- O interstitial near the amorphous Al2O3/amorphous SiO2 interface, 5.5 Å deep in the amorphous Al2O3 measured from interface #2, number of bonds: 1 to O for charge +2 e, 2 to Al for charge -2 e: TASK (remark: one site in one model; one charge is only metastable; the glass itself may hold the carrier; includes a wider rearrangement of the stack; not converged with the cell's size; an unsure charge correction; the same calculation in HSE06 missed its lab check) transition level above valence band of amorphous Al2O3 (+2/+1) -0.26 eV